r2SCAN on HSE06 geometries gives a N-for-O substitution (NO) in B4 ZnO (charge +1, spin 1, about C1 symmetry, nucleus: Zn with 3 O at 1.92 Å and 1 N at 2.19 Å, 2.19 Å from the atom with the most spin, mean of 2 alike) (remark: this charge is never the stable one) a quadrupole coupling eQVzz/h of ⁶⁷Zn of 42.6 MHz and a net spin on the atom (in its Voronoi cell) of 0.054 electrons.
hybrid DFT (HSE06) gives the F–Al complex (F_i–Al_Ga) in InGaZnO4 in #10 (Ga and Zn ordered in rows, charge 0, spin 1/2, about C1 symmetry, nucleus: Zn with 5 O at 1.96 to 2.20 Å, 2.2 Å from the atom with the most spin) a quadrupole coupling eQVzz/h of ⁶⁷Zn of -8.03 MHz, a field-gradient asymmetry η of 0.42, a net spin on the atom (in its Voronoi cell) of -0.001 electrons, a net s spin on the atom (in its PAW sphere) of -0.005 electrons, a net p spin on the atom (in its PAW sphere) of -0.006 electrons and a net d spin on the atom (in its PAW sphere) of 0.010 electrons.